| compound | space group | theory | result | experiment |
|---|---|---|---|---|
| La4Cu3O4S4 | I-42m | r²SCAN | elastic tensor component C11 155 GPa; elastic tensor component C12 55.6 GPa; elastic tensor component C13 63.0 GPa; elastic tensor component C33 90.1 GPa; elastic tensor component C44 41.9 GPa; elastic tensor component C66 56.3 GPa | - |
| GaHf2Te | Cmcm | r2SCAN+rVV10 | absorption cross section per unit volume of a small sphere in water from 400 to 700 nm 14 μm²/μm³; absorption cross section per unit volume of a small sphere in water from 700 to 1350 nm 5.4 μm²/μm³ | - |
| CdCl2H6N2 | C2/m | r2SCAN+rVV10 | splitting of the top two valence bands 0.36 eV | - |
| N2O6Tl | P1 | r²SCAN | elastic tensor component C11 20.8 GPa; elastic tensor component C12 4.2 GPa; elastic tensor component C13 4.7 GPa; elastic tensor component C22 18.5 GPa; elastic tensor component C23 8.8 GPa; elastic tensor component C33 20.2 GPa | - |
| AlAs2NaRb2 | Ibam | r2SCAN+rVV10 | mean atoms-in-molecules (AIM) basin volume for Rb 30.5 Å^3; mean atoms-in-molecules (AIM) basin volume for Na 9.8 Å^3; mean atoms-in-molecules (AIM) basin volume for Al 8.2 Å^3; mean atoms-in-molecules (AIM) basin volume for As 45.7 Å^3 | - |
| FeCuSb | P4/nmm | r²SCAN | average volume per atom 15.9 Å³ per atom | - |
| Bi2Na3NpTe6 | C2/m | r2SCAN+rVV10 | electron DOS effective mass 2.0 m₀; electron effective density of states (Nc) at 300 K 7e+19 cm^-3; CB1–CB2 separation within the CBM spin channel 0.03 eV; hole effective mass 10 m₀; mdh* 5.7 m₀; valence-band effective DOS at 300 K 3.4e+20 cm^-3 | - |
| Ba3MgMo2O9 | C2 | r2SCAN+U shifted to the HSE06 gap | calculated absorption onset relative to the band gap 0.62 eV; direct-transition absorption onset at α = 10 × 10⁴ cm⁻¹ 1.92 eV; direct optical absorption coefficient α at λ = 589 nm 28 per μm; limiting efficiency of a 0.5-micrometre-thick solar cell based on the direct absorption spectrum 13.8 % | - |
| GeLa3Sn | Fmmm | r²SCAN | average Bader charge of La 1.10 e; average Bader charge of Sn -1.55 e; average Bader charge of Ge -1.76 e | - |
| NPZnZr | R-3m | r2SCAN shifted to the HSE06 gap | no(589 nm) 3.72; index of refraction along c at a wavelength of 589 nm 3.99 | - |
| CsUTiTe5 | Pmma | r2SCAN+rVV10 | occupied Ti 3d band center relative to the Fermi level -2.29 eV; Te 5s orbital occupancy per atom 1.8; occupied Te 5s band center relative to the Fermi level -11.03 eV; Te 5p orbital occupancy per atom 4.4; occupied Te 5p band center relative to the Fermi level -2.56 eV | - |
| Cu2AuZnAl | P21/m | r²SCAN | calculated E_gap 0.00 eV | - |
| Zn | P63/mmc | r²SCAN | shear modulus of elasticity 39.8 GPa; modulus of elasticity 100 GPa; lateral contraction ratio ν 0.26; ρ 7.40 g/cm^3; inverse volume compressibility 49.6 GPa; universal anisotropy index A^U 3.7 | Zn (hcp, P63/mmc): shear modulus 41.9 GPa (polycrystal, 293 K), Young's modulus 96.5 GPa, Poisson's ratio 0.25, bulk modulus 69.4 GPa (polycrystal, 293 K); Zn (hexagonal close-packed, P63/mmc): density 7.14 g/cm³ |
| CuHfInS3 | P21/m | r²SCAN | Vzz(Cu) 1.59 ×10²¹ V/m²; η of the EFG at Cu 0.05; Cu NQCC (absolute value) 8.47 MHz; position of the highest-frequency peak in the copper NQR spectrum 4.23 MHz; Vzz(In) 2.00 ×10²¹ V/m²; η of the EFG at In 0.69 | - |
| ScPtCu | Cmcm | r²SCAN | Vzz(Sc) -1.32 ×10²¹ V/m²; η of the EFG at Sc 0.61; Sc NQCC (absolute value) 7.00 MHz; position of the highest-frequency peak in the scandium NQR spectrum 1.44 MHz; Vzz(Cu) -3.11 ×10²¹ V/m²; η of the EFG at Cu 0.11 | - |
| Hf3Mn2Zn | P4/mmm | r²SCAN | E_form -0.09 eV per atom | - |
| IrBr2Cl6 | C2/c | r2SCAN+rVV10 | first-neighbor distance r(Ir–Cl) 2.26 Å; first-neighbor distance r(Br–Cl) 2.36 Å | - |
| Y4Mg3In | R-3m | r²SCAN | real part of the dielectric constant at a wavelength of 633 nm 1.1; imaginary dielectric function ε2(633 nm) 18 | - |
| Ba2Pd4PtSb3 | P-4m2 | r²SCAN | spectral position of the reflectivity minimum 410 nm; R at the reflectance dip 31 % | - |
| PdCrSnO6 | P42nm | r²SCAN | elastic tensor component C11 273 GPa; elastic tensor component C12 211 GPa; elastic tensor component C13 165 GPa; elastic tensor component C33 460 GPa; elastic tensor component C44 88.9 GPa; elastic tensor component C66 213 GPa | - |
| La2NiTe | R-3m | r2SCAN+rVV10 | Te 5s orbital occupancy per atom 1.6; occupied Te 5s band center relative to the Fermi level -11.40 eV; Te 5p orbital occupancy per atom 4.4; occupied Te 5p band center relative to the Fermi level -3.10 eV | - |
| ramsdellite TiO2 | Pnma | r2SCAN shifted to the HSE06 gap | refractive index along the a axis at 589 nm 2.34; nb(589 nm) 2.51; index of refraction along c at a wavelength of 589 nm 2.23 | TiO2 (rutile, P42/mnm): refractive index 2.5 (at 1000 nm, in the basal plane), refractive index 2.8 (at 780 nm, along c) |
| HPtTh | P21/m | r²SCAN | ⟨ε2^inter⟩ (800–2500 nm) 16 | - |
| GaMg3Pt2 | Ibam | r²SCAN | ε″ (interband, 0.5 eV) 79; ε″ (interband, 0.75 eV) 60; ε″ (interband, 1 eV) 42; ε″ (interband, 1.25 eV) 32; ε″ (interband, 1.5 eV) 24; ε″ (interband, 2 eV) 15 | - |